| Compound | Space group | Case | Functional | Result |
|---|---|---|---|---|
| VTiO4 | Pmn2_1, No. 31 | - | revTPSS | largest on-site spin moment 0.968 μ_B |
| FeAg2C2O6 | R-3, No. 148 | - | PBE+U | ΔEf -1.37 eV atom⁻¹ |
| Sc3La4LuSi4 | C2/m, No. 12 | -0.5% [001] uniaxial strain | PBEsol | a 6.101 angstrom; unit cell dimension b 15.97 angstrom; cell length c 6.068 angstrom; crystallographic density Dx 5.494 g/cm3; avg. NN distance rNN 2.962 angstrom; shortest Sc nearest-neighbour distance 2.859 angstrom |
| Zr2HfO6 | C2, No. 5 | +2.4% [100] uniaxial strain | PBEsol | calculated Eg (direct) 4.696 eV |